DFT results

Cd4ZnO5 (I4, No. 79) / MACE-MPA-0 (machine-learned potential) / bulk modulus K 121 GPa
La2GaTe (Cmcm, No. 63) / hybrid DFT (HSE06) / bulk modulus K 56 GPa
AuNi2InSb (P3m1, No. 156) / PET-OMat-S (machine-learned potential) / bulk modulus K 110 GPa
Ti4PbSiN2 (P-6m2, No. 187), at the lattice parameters of Ti4SnSiN2 / DFT-PBEsol / bulk modulus K 179 GPa
VCuCd2 (P4/mmm, No. 123) / DFT (r2SCAN) (remark: not the ground state; doubtful) / bulk modulus K 88 GPa
InGa2BSb4 (R3m, No. 160) / DFT-PBEsol / bulk modulus K 55 GPa
VRuPdSi3 (Pmm2, No. 25) / MACE-MPA-0 (machine-learned potential) / bulk modulus K 152 GPa
Y4CGa2 (I4/mmm, No. 139) / SevenNet-0 (machine-learned potential) (remark: doubtful: it relaxed to a cell whose proportions differ from the given one's by over 8%) / bulk modulus K 59 GPa
neptunium trichloride (P6_3/m, No. 176) / SevenNet-l3i5 (machine-learned potential) / bulk modulus K 27 GPa
PbZnSe2 (P4/mmm, No. 123) / PET-OMat-S (machine-learned potential) / bulk modulus K 50 GPa
LiNdSe2 (R-3m, No. 166) / SevenNet-0 (machine-learned potential) / bulk modulus K 39 GPa
KSrSb (P6_3/mmc, No. 194) / DFT (LDA) / bulk modulus K 31 GPa